Simulation summary

## Cu6TiNbS8 in P-4m2
r2SCAN meta-GGA results
resistivity times mean free path along worst axis: 41.3 ×10⁻¹⁶ Ω m²

## RhPt3Zn4 in P4/mmm
r2SCAN meta-GGA results
resistivity times mean free path along worst axis: 19.7 ×10⁻¹⁶ Ω m²